Calculated properties

elpasolite Na2LiAlH6, reaction: release_H2 by the RPA on a reaction (on r²SCAN's orbitals) => energy to give off H2 by the RPA 0.67 eV per molecule
rock-salt nickel hydride by the RPA on a reaction (on r²SCAN's orbitals) => energy to give off H2 by the RPA -0.29 eV per molecule
H4 Li2 Mg1 (space group #55) by the RPA on a reaction (on r²SCAN's orbitals) => energy to give off H2 by the RPA 0.73 eV per molecule
Sr2MgH6 (space group P-3m1) by the RPA on a reaction (on r²SCAN's orbitals) => energy to give off H2 by the RPA 0.87 eV per molecule